DFT results

compound	case	method	remark	transition level above valence band of Si (+1/0) [eV]
an O vacancy near the interface of HfSiO4 on Si(001)	0.4 Å into the amorphous HfSiO4 from interface 1, the upper (001) face of Si against HfSiO4	HSE	one site in one model; one charge is only metastable; this method missed its lab check	-0.04